TASK gives nitrogen substituting for oxygen near the interface of amorphous Al2O3 on amorphous InGaZn4O7 (6.4 Å into the amorphous InGaZn4O7 from interface 1) (remark: one site in one model; a metastable level in HSE06; the glass itself may hold the carrier; a nearby site is lower; a lower state of another sort isn't counted; includes a wider rearrangement of the stack; the same calculation in HSE06 missed its lab check) a defect level (+5/+4) above EV of a-InGaZn4O7 of 0.92 eV.